First-principles data

[GGA-PBEsol] B20 PdGa(001) surface, film 12.2 angstroms in thickness: work function φ = 4.53 eV
[GGA-PBEsol] RuCo2PtAl4, (11-20) film, about 8 Å thick ({110} on the underlying cubic axes): work function φ = 4.95 eV